DFT results

With r²SCAN, we obtain for orthorhombic BaCa2Bi3 (space group Cmcm) a Vzz(Bi) of 105.57 10²¹ V/m², a bismuth quadrupole asymmetry parameter of 0.11 and a highest ²⁰⁹Bi NQR frequency of 179.4 MHz.
Calculations on monoclinic K11Bi5O12 (space group Cm) (element: Bi) with r2SCAN+rVV10 with spin-orbit coupling yield a Vzz(Bi) of -237.37 10²¹ V/m², a bismuth quadrupole asymmetry parameter of 0.00, a ²⁰⁹Bi quadrupole coupling constant of 2422.1 MHz and a highest ²⁰⁹Bi NQR frequency of 403.7 MHz.
With r²SCAN, we obtain for orthorhombic Ca7Bi3O2 (space group Cmmm) a Vzz(Bi) of -7.75 10²¹ V/m², a bismuth quadrupole asymmetry parameter of 0.06 and a highest ²⁰⁹Bi NQR frequency of 13.2 MHz.